DFT results

Calculations on the S_Si substitutional defect at the (011) twin boundary of MnP-type NiSi (1.51 solute atoms per nm²) with GGA-PBEsol (remark: not checked against measurements) yield a segregation energy from the same sort of site in bulk NiSi (negative if bound) at the most stable site of -0.19 eV.